Calculated properties

Crystal  Symmetry  System  Theory  Remark  Result  lab value
TaSiC2  P3m1  -  rSCAN  -  density of electronic states g(E) within roughly 0.2 eV on either side of the Fermi level 0.251 states/eV per atom  -
LiPt2Sn  P6_3/mmc  biaxially strained by -0.75% in the (0001) plane  r²SCAN  doubtful  density of electronic states g(E) within roughly 0.2 eV on either side of the Fermi level 0.350 states/eV per atom  -
Zr2S2SeTe  P3m1  -  PBE  -  density of electronic states g(E) within roughly 0.2 eV on either side of the Fermi level 0.245 states/eV per atom  -
Li2AuSn  F-43m  -  PBEsol  -  density of electronic states g(E) within roughly 0.2 eV on either side of the Fermi level 0.250 states/eV per atom; ⟨v_F⟩ 10.61 10⁵ m/s; unscreened plasma energy averaged over polarisation directions 6.739 eV; direction-averaged ρλ 11.88 10⁻¹⁶ Ω m²  -
TaGeSi  Fdd2  +1% axial strain in the [100] direction  r²SCAN  -  density of electronic states g(E) within roughly 0.2 eV on either side of the Fermi level 0.260 states/eV per atom; energy relative to the unstrained structure 1.558 meV/atom; axial stress under uniaxial loading (tensile positive) 3.306 GPa  -
ZnZr2NiIn  Cmmm  at a pressure of 5 GPa  PBE  -  density of electronic states g(E) within roughly 0.2 eV on either side of the Fermi level 0.574 states/eV per atom  -
TiSi2  Fm-3m  -  PW91  -  density of electronic states g(E) within roughly 0.2 eV on either side of the Fermi level 1.079 states/eV per atom; ⟨v_F⟩ 3.591 10⁵ m/s  -
Pt3PdGeSi3  Pm  at 16 GPa  PBE  -  density of electronic states g(E) within roughly 0.2 eV on either side of the Fermi level 0.219 states/eV per atom  -
W3Ta  P2/m  on the lattice of W3Mo  PBE  -  density of electronic states g(E) within roughly 0.2 eV on either side of the Fermi level 0.344 states/eV per atom; ⟨v_F⟩ 7.858 10⁵ m/s; unscreened plasma energy averaged over polarisation directions 6.678 eV; direction-averaged ρλ 10.23 10⁻¹⁶ Ω m²  -
Cu2CoPtAl4  Cmmm  -  LDA  -  density of electronic states g(E) within roughly 0.2 eV on either side of the Fermi level 0.412 states/eV per atom; spin polarisation in the vicinity of the Fermi level -9.68 %; maximum spin magnetic moment on a single atom 0.199 Bohr magnetons  -
hcp Ni  -  -  PBEsol  -  density of electronic states g(E) within roughly 0.2 eV on either side of the Fermi level 1.998 states/eV per atom; ⟨v_F⟩ 1.970 10⁵ m/s; spin polarisation in the vicinity of the Fermi level -83.21 %; maximum spin magnetic moment on a single atom 0.643 Bohr magnetons  Ni (fcc, Fm-3m): ordered moment = 0.6 μB (for Ni, 0 K, neutron diffraction)
VS2  P4_2/mnm  -  r²SCAN  -  density of electronic states g(E) within roughly 0.2 eV on either side of the Fermi level 0.739 states/eV per atom  -